DFT results

Au on amorphous Al2O3 by r²SCAN (remark: a learned potential made the glass; this method failed a lab check: effective work function on HfO₂) -> metal gate effective work function 5.20 eV
In₃Hf/a-HfSiO₄ by r²SCAN (remark: a learned potential made the glass; this method failed a lab check: effective work function on HfO₂) -> metal gate effective work function 4.27 eV
CoSi/a-ZrO₂ by r²SCAN (remark: a learned potential made the glass; this method failed a lab check: effective work function on HfO₂) -> metal gate effective work function 4.11 eV
Ti₃Cd/a-Al₂O₃ by r²SCAN (remark: a learned potential made the glass; this method failed a lab check: effective work function on HfO₂) -> metal gate effective work function 3.74 eV